Computed values

We ran r2SCAN+rVV10 on a Pbcn GeO₂ (100) slab model (α-PbO₂ prototype, 5 cation layers, no substrate) (indices in the a, b, c = 4.3, 5.3, 4.8 Å setting, adsorbate-free) (remark: not checked against measurements) and found that its tensile surface stress along the 4.77 Å in-plane lattice vector (compression negative) is -4.26 N/m, its surface stress σ_s perpendicular to the 4.77 Å cell vector (negative if compressive) is -1.64 N/m and its magnitude of the surface shear stress along the 4.77 Å cell edge is 0.00 N/m.